Simulation summary

We ran HSE12s on InB3AsPSb2 (space group I212121) and found that its calculated band-gap energy is 0.54 eV.

When LuVNO (space group P4/mmm) is calculated with PBEsol+DMFT, the calculated band-gap energy is 1.30 eV.

When NaBiTa2O6 (space group Fm-3m) is calculated with PBEsol, the calculated band-gap energy is 0.00 eV.

We ran HSE06 on CoIn$_{2}$TiO$_{6}$ (space group R3) and found that its calculated band-gap energy is 3.14 eV.

We ran HSE06 on Al$_{5}$GaPAs$_{2}$Sb$_{3}$ (space group Cm) and found that its calculated band-gap energy is 1.37 eV.

When C6H7N3OS (space group P21/c) (at 4 GPa) is calculated with LDA, the calculated band-gap energy is 2.11 eV.

When NaBaHgSb (space group F-43m) is calculated with HSE06, the calculated band-gap energy is 1.24 eV.

When orthorhombic LaTiO3 (space group Pnma) is calculated with TM, the calculated band-gap energy is 0.00 eV. When it is measured, the band gap is 0.2 eV (orthorhombic perovskite, Mott gap).

We ran GLLB-SC on Tl$_{4}$C$_{2}$Te$_{5}$Se (space group C2) and found that its calculated band-gap energy is 1.17 eV.

When Mg$_{2}$TiGeO$_{6}$ (space group C2/m) is calculated with LDA, the calculated band-gap energy is 2.31 eV.

We ran HSE06 on VCr2AlB4 (space group Pmmm) and found that its calculated band-gap energy is 0.00 eV.

When Ag$_{2}$TiCl$_{6}$ (space group R$\bar{3}$) is calculated with rev-vdW-DF2, the calculated band-gap energy is 1.38 eV.

When Sr$_{3}$Zn (space group P4/mmm) (+3% equibiaxial strain in (001), other strain components zero) is calculated with r²SCAN, the calculated band-gap energy is 0.00 eV.

We ran SCAN on Bi$_{5}$As$_{4}$Se (space group Immm) and found that its calculated band-gap energy is 0.00 eV.

When V2Sn (space group I4/mmm) is calculated with HSE06, the calculated band-gap energy is 0.00 eV.

When zinc orthosilicate phase II (external pressure of 2.5 GPa) is calculated with r²SCAN, the calculated band-gap energy is 3.48 eV. When Zn2SiO4 (willemite, R-3) at ambient pressure is measured, the band gap is 5.4 eV.

When K$_{2}$BaMnV$_{2}$O$_{8}$ (space group P$\bar{3}$m1) (+2% equibiaxial strain in (11$\bar{2}$0), other strain components zero) is calculated with HSE12, the calculated band-gap energy is 4.62 eV.

When MnAu$_{2}$Ag$_{6}$ (space group P$\bar{1}$) ([100] axis strained uniaxially by +2%) is calculated with v2-sregTM, the calculated band-gap energy is 0.00 eV.

When Ca$_{2}$CrO$_{3}$I (space group P4/nmm) is calculated with HSE06+D3(BJ), the calculated band-gap energy is 3.59 eV.

We ran r²SCAN on SrMn$_{3}$O$_{4}$ (space group P4/mmm) (fixed SrCu$_{3}$O$_{4}$ cell) and found that its calculated band-gap energy is 0.00 eV.

When Fe$_{6}$GaTl (space group P4/mmm) is calculated with HSE06 (remark: doubtful: it relaxed to a cell whose proportions differ from the given one's by over 8%), the calculated band-gap energy is 0.00 eV.

When Cu$_{2}$ZnGaTe$_{4}$ (space group I$\bar{4}$) ([100] axis strained uniaxially by -1%) is calculated with HSEsol, the calculated band-gap energy is 0.00 eV.

When MoGeO$_{4}$ (space group P$\bar{4}$2$_{1}$m) is calculated with PBEsol, the calculated band-gap energy is 0.00 eV.

We ran MS2 on AgCuCl$_{6}$ (space group R$\bar{3}$) (external pressure of 3 GPa) and found that its calculated band-gap energy is 0.00 eV.

We ran HSE06 on NbTa4Mo (space group C2/m) and found that its calculated band-gap energy is 0.00 eV.

We ran HSE06 on GePb$_{4}$C$_{4}$Sn (space group I$\bar{4}$) and found that its calculated band-gap energy is 0.00 eV.

We ran DSH on Rb3SF (space group Pm-3m) and found that its calculated band-gap energy is 4.20 eV.

We ran DD-RSH-CAM+SOC on CH$_{6}$N$_{3}$O$_{4}$Re (space group P$\bar{1}$) (external pressure of 6 GPa) and found that its calculated band-gap energy is 5.94 eV.

When YAl$_{6}$BN$_{8}$ (space group P3m1) is calculated with HSE06, the calculated band-gap energy is 3.80 eV.

When WSe2 (space group R-3m) is calculated with HSE06+D3(BJ), the calculated band-gap energy is 0.00 eV. Experimentally, WSe2 (P63/mmc) has a band gap of 1.2 eV (n-type).

We ran HSE06 on K2SnAs2 (space group Ibam) (-1.6% uniaxial strain along [010]) and found that its calculated band-gap energy is 1.64 eV.

When copper trifluoride (space group C2/m) is calculated with HSE06+D3(BJ), the calculated band-gap energy is 3.24 eV.